crystal & symmetry & case & method & remark & result \\
\hline
rhombohedral TaWCN & R3m, no. 160 & uniaxially strained by +1.5% along [0001] & DFT (PBEsol) & - & cell volume per atom 11 Å³/atom \\
Si5C3 & Pm & - & LAK & - & near-Fermi-level density of states (DOS, window half-width ≈ 0.2 eV) 0.223 states/eV per atom \\
NiClI & - & two-dimensional crystal, +1% equibiaxial in-plane strain & DFT (PBEsol) & doubtful & ionization potential 5.9 eV \\
rhombohedral HfVSi2 & R-3m, no. 166 & same cell size and shape as HfTaSi2 & DFT (PBEsol) & - & computed band-gap energy 0.0 eV \\